According to PBEsol, LiHgAs in F-43m has a longitudinal sound velocity v<sub>l</sub> (polycrystalline) of 3.403 km s⁻¹, a polycrystalline transverse sound velocity of 1.860 km s⁻¹ and an elastic Debye temperature θ<sub>D</sub> of 224.9 K.

At the GW (G0W0@LDA) level, trigonal CaGaSiH in P3m1, #156 shows a computed E<sub>gap</sub> of 0.68 eV.